DFT results

Calculations on a surface O atom (bonded to 2 Hf; accepting an H bond from N; 0.1 Å below the adsorbate-free surface's top heavy atom) beside reacted Zr(NMe2)4 (turned into C8H26N4Zr (with H2 from the slab, on O)) on hydroxylated monoclinic HfO2 (001) facet with 7.6 μ-OH groups per nm² (coverage 0.95 per nm²) with r2SCAN+rVV10 (remark: other products may be lower) yield a d_min(O–Hf) of 2.00 Å, a d_max(O–Hf) of 2.04 Å and a H···A contact length of the accepted hydrogen bond (D = N) of 1.75 Å.